Simulation summary

1. reaction SiHCl3* → SiCl3* + H* on Si-terminated tetragonal MoSi2(112) precovered with 3.6 (Cp) per nm², 1.65 nm² cell: rev-vdW-DF2 (remark: this method missed its lab check on clean surfaces' barriers; the barrier may be too high, as the path starts above the reactants' lowest state; the layer rearranges into a higher form than its reference, and a lower one may exist; the search may have missed a lower arrangement of the layer; the barrier may be too low, as DFT didn't follow the whole path) intrinsic activation energy of the surface step, from the adsorbed reactant 1.73 eV, transition-state energy relative to the gas-phase reactant 1.39 eV
2. Ru(0001): BH2OC(CH3)(CHC(CH3)(O))* -> BHOC(CH3)(CHC(CH3)(O))* + H*: rev-vdW-DF2 (remark: this method missed its lab check; a lower, chelated state may have been missed) intrinsic activation energy of the surface step, from the adsorbed reactant 0.04 eV
3. the reaction (CH3)2NNH2* → CH3N(CH2)NH2* + H* on Mo(110) precovered with 1.7 PhEt per nm², 1.75 nm² cell, PhEt: ethylbenzene: rev-vdW-DF2 (remark: this method missed its lab check on clean surfaces' barriers; the search may have missed a lower arrangement of the layer) intrinsic activation energy of the surface step, from the adsorbed reactant 0.34 eV
4. Al(C2H5)(dmap)* → Al(C2H5)* + dmap* on the Al-terminated NiAl(100) surface, dmap: 1-dimethylamino-2-propoxide: r²SCAN+rVV10//rev-vdW-DF2 (remark: the same calculation in rev-vdW-DF2 missed its lab check) intrinsic activation energy of the surface step, from the adsorbed reactant 0.55 eV
5. RhH(PF3)4(a) → RhH(PF3)3(a) + PF3(a) on hydrogen-precovered rhodium (111) at 7.6 H nm⁻², 1.57 nm² cell: RPBE//rev-vdW-DF2 (remark: the reactant is unbound in this method, so this means little) intrinsic activation energy of the surface step, from the adsorbed reactant 0.00 eV
6. reaction iPr-amd* → CH3CH(CH3)NCCH3* + CH3CH(CH3)N* on Ni/Si-terminated NiSi(010) (axes b < a < c), iPr-amd: N,N'-diisopropylacetamidinate: optB88-vdW//rev-vdW-DF2 (remark: the same calculation in rev-vdW-DF2 missed its lab check) intrinsic activation energy of the surface step, from the adsorbed reactant 0.75 eV
7. reaction IrCp(CO)2* → Ir(CO)2* + (Cp)* on Ir(211) precovered with 7.7 CO per nm², 1.82 nm² cell: RPBE//rev-vdW-DF2 (remark: an adsorbate's ring lies on the surface, and has nearly left its metal; an adsorbed state may be short-lived; the saddle has no imaginary mode on a rigid slab; the reactant is unbound in this method, so this means little) intrinsic activation energy of the surface step, from the adsorbed reactant 0.09 eV
8. Hf(HCl)(NH)* formation from Hf(NH2)Cl* on Hf/N-terminated HfN(100): RPBE//rev-vdW-DF2 intrinsic activation energy of the surface step, from the adsorbed reactant 3.44 eV
9. Al(CH3)2Cl(ads) → Al(CH3)2(ads) + Cl(ads) on Al/Cu-terminated θ-CuAl2(101): RPBE//rev-vdW-DF2 intrinsic activation energy of the surface step, from the adsorbed reactant 0.06 eV, transition-state energy relative to the gas-phase reactant -0.42 eV
10. the reaction SiH2I2* → SiH2I* + I* on Si-terminated NiSi2(111) precovered with 8.7 Cl per nm², 1.15 nm² cell: optB88-vdW//rev-vdW-DF2 (remark: the same calculation in rev-vdW-DF2 missed its lab check on clean surfaces' barriers; the surface itself rearranges; the barrier may be too high, as the path starts above the reactants' lowest state; the layer rearranges into a higher form than its reference, and a lower one may exist) intrinsic activation energy of the surface step, from the adsorbed reactant 2.51 eV
11. Si3H8* → SiH3SiHSiH3* + H* on a CoSi(100) slab (Co/Si-terminated) with a preadsorbed Cp coverage of 1.9 nm⁻², 1.56 nm² cell: r²SCAN+rVV10//rev-vdW-DF2 (remark: the same calculation in rev-vdW-DF2 missed its lab check on clean surfaces' barriers; an adsorbate has partly split; an adsorbed state may be short-lived; it may split as it lands; the slab's lower magnetic state isn't used) intrinsic activation energy of the surface step, from the adsorbed reactant 0.38 eV
12. CH2CHCH* → CHCHCH* + H* step on a η2-CuAl(001) slab with Al/Cu termination, Miller indices referred to axes b < c < a: r²SCAN+rVV10//rev-vdW-DF2 (remark: the same calculation in rev-vdW-DF2 missed its lab check) intrinsic activation energy of the surface step, from the adsorbed reactant 1.20 eV
13. surface reaction CH3CCHCCH3_ads → CH3CCHCCH2_ads + H_ads on CoSi2(110), Co/Si termination: r²SCAN+rVV10//rev-vdW-DF2 (remark: the same calculation in rev-vdW-DF2 missed its lab check) intrinsic activation energy of the surface step, from the adsorbed reactant 1.07 eV
14. reaction ScI* → Sc* + I* on Sc/Si-terminated ScSi(010) (axes c < a < b): r²SCAN+rVV10//rev-vdW-DF2 (remark: the same calculation in rev-vdW-DF2 missed its lab check) intrinsic activation energy of the surface step, from the adsorbed reactant 0.74 eV